a regular Si-O bond near the interface of SiO2 on the polar faces of GaN, 1.4 Å into the amorphous SiO2 from interface 2, the N face, (000-1), of GaN against SiO2, total charge 0, reaction: Si-O + H2 → Si-H + H-O; RPBE + transition-state theory with a kT/h prefactor (remark: one path at one site in one model; the bonds that change differ from those named; may include a change elsewhere in the stack; not checked against measurements); log10 of the zero-point-corrected forward rate per second (at 125 °C) -25.4; log10 of the zero-point-corrected forward rate per second (at 400 °C) -9.5; log10 of the zero-point-corrected reverse rate per second (at 125 °C) -2.3; log10 of the zero-point-corrected reverse rate per second (at 400 °C) 4.2
a Ge dangling bond (backed by three Ge) near the interface of SiO2 on Ge(001), 1.1 Å into the Ge from interface 2, total charge +1, reaction: Ge-H + H in a bond of the channel → bare Ge + H2; r2SCAN + transition-state theory with a kT/h prefactor (remark: one path at one site in one model; not checked against measurements); log10 of the zero-point-corrected forward rate per second (at 125 °C) 1.9; log10 of the zero-point-corrected forward rate per second (at 400 °C) 6.6
missing oxygen atom near the interface of o-HfO2(100) on a-SiO2, 1.8 Å into the orthorhombic HfO2 from interface 1, total charge 0, reaction: the O vacancy + H2 → 2 H on its cations; RPBE + transition-state theory with a kT/h prefactor (remark: one path at one site in one model; an end point may not be fully relaxed; more than one step, with one saddle converged; not checked against measurements); log10 of the zero-point-corrected forward rate per second (at 125 °C) 6.0; log10 of the zero-point-corrected forward rate per second (at 400 °C) 9.1
trivalent Si center back-bonded to two Si atoms and one O atom near the Si(001)/SiO2 interface, 1.2 Å into the Si from interface 1, total charge 0, reaction: Si-H + HCl → Si-Cl + H2; r2SCAN + transition-state theory with a kT/h prefactor (remark: one path at one site in one model; the reactants have a lower arrangement; not checked against measurements); log10 of the zero-point-corrected forward rate per second (at 125 °C) 2.7; log10 of the zero-point-corrected forward rate per second (at 400 °C) 7.1
regular Al-O bond near the interface of Al2O3-covered GaAs(001) (As-terminated), 2.7 Å into the amorphous Al2O3 from interface 1, the upper As-terminated (001) face of GaAs against Al2O3, total charge 0, reaction: Al-O + H2 → Al-H + H-O; HSE06 + transition-state theory with a kT/h prefactor (remark: one path at one site in one model; the bonds that change differ from those named; not checked against measurements); log10 of the zero-point-corrected forward rate per second (at 125 °C) 1.2; log10 of the zero-point-corrected forward rate per second (at 400 °C) 6.2; log10 of the zero-point-corrected reverse rate per second (at 125 °C) 5.2; log10 of the zero-point-corrected reverse rate per second (at 400 °C) 8.6
Ge DB backed by three Ge atoms near the Ge(001)/GeO2 interface, 0.9 Å into the Ge from interface 1, total charge 0, reaction: among the atoms of Ge• + NH3, a step that breaks Ge-Ge and N-H and forms Ge-H and Ge-N; r2SCAN + transition-state theory with a kT/h prefactor (remark: one path at one site in one model; a more direct path may be much lower; may include a change elsewhere in the stack; more than one step, with one saddle converged; not checked against measurements); log10 of the zero-point-corrected forward rate per second (at 125 °C) -14.2; log10 of the zero-point-corrected forward rate per second (at 400 °C) -2.9
a Si dangling bond (backed by three Si) near the interface of HfSiO4 on Si(001), 0.6 Å into the Si from interface 1, the upper (001) face of Si against HfSiO4, total charge -1, reaction: Si-H + H in a bond of the channel → bare Si + H2; HISS + transition-state theory with a kT/h prefactor (remark: one path at one site in one model; the bonds that change differ from those named; an end point may not be fully relaxed; the same calculation in HSE06 missed its lab check); log10 of the zero-point-corrected forward rate per second (at 125 °C) 0.4; log10 of the zero-point-corrected forward rate per second (at 400 °C) 5.7; log10 of the zero-point-corrected reverse rate per second (at 125 °C) 0.8; log10 of the zero-point-corrected reverse rate per second (at 400 °C) 6.0